[RPBE] Li2GeO3 (Cmc21), (110) surface, 14.3 Å film: electron affinity = 2.06 eV
[PBE] ordered Ga0.2Al0.8P (I-4, no. 82), (100) surface, 17.3 Å film: electron affinity = 4.66 eV
[PET-OMat-S (machine-learned potential)] Ge6STe5 (P1), C substituting for Ge (site 4 of 6), 1 in 12: substitution energy E_sub = 4.05 eV
[revPBE] Re2N (rhenium nitride) (P63/mmc, no. 194), (10-10) surface, 7.4 Å film: work function = 4.98 eV
[r2SCAN] AgCu intermetallic (P3m1, no. 156), (11-20) surface, 6.9 Å film: calculated energy band gap = 0.00 eV
[HSE06@PBE] In2AlP2As (P3m1, no. 156), (11-20) surface, 8.3 Å film: VBM depth below vacuum = 5.72 eV
[r2SCAN] ordered ZnGe0.5Si0.5N2 (P21, no. 4): average bond length from Zn to its 4 closest atoms = 2.045 Å
[PBEsol] TiSiO4 (P2), Ga substituting for Si (site 2 of 2), 1 in 6: lattice parameter a = 5.837 Å, unit-cell edge length b = 5.354 Å, unit-cell edge length c = 9.327 Å, ⟨d⟩ from the doped site to its 4 NNs = 1.823 Å, lattice volume change on a per-atom basis = 1.626 %
[PBE] Zn3SSe2 (P3m1, no. 156), (11-20) surface, 4.0 Å film: calculated direct gap Eg,dir = 2.540 eV
[PBE] SnPtS3Se (Ima2, no. 46), neutral Sn self-interstitial, 24-atom cell, from the pure elements (remark: doubtful: it includes the strain energy of another functional's geometry): formation enthalpy = 0.58 eV
[PET-MAD-S 1.6 (machine-learned potential)] In3Ga2AlAsN5 (P3m1, no. 156): second-order elastic constant C44 = 53.92 GPa, ω_max(Γ) of the simulation cell = 784.1 cm-1, enthalpy of mixing ΔH_mix from the P3m1 end members In3Ga2AlAs6 and In3Ga2AlN6 = 156.8 meV per atom
[PET-MAD-S 1.6 (machine-learned potential)] ZrMoN2 (P-6m2): ΔHf = -1.07 eV atom⁻¹